First-principles data

We ran TASK on 3R-niobium disulphide (+3% [11-20] uniaxial strain, lateral dimensions fixed) and found that its mean Fermi speed is 2.131 10⁵ m/s.
We ran BEEF-vdW on hexagonal lanthanum monogermanide (#194) (initially wurtzite) (remark: doubtful) and found that its mean Fermi speed is 2.580 10⁵ m/s.